DFT results

Calculations on the aqueous conversion of [TiO(CH4N2O)(OH)2(H2O)2] (distorted octahedral, singlet, ligand bound by 1 carbonyl O) to [Ti(CH4N2O)(OH)4] (trigonal bipyramidal, singlet, ligand bound by 1 carbonyl O) (balanced by liquid water; ligand, in any protonation state: urea) with LC-ωPBE-D3(BJ)/SMD//B3LYP-D4 with no outer waters (remark: not checked against measurements) yield a standard free energy change ΔG° at 25 °C of -13.3 kJ/mol.
Calculations on Mg in an interstitial position (Mgᵢ) in α-tin monoxide with r2SCAN+rVV10 with HSE06 band edges (remark: an unsure finite-size correction; a lower state may be missing; a charge may not be stable; the carriers probably lie mostly on the host's atoms; this method missed its lab check) yield a double donor level (2+/+) above E_v of 0.14 eV and a double donor level (2+/+) below E_c of 0.14 eV.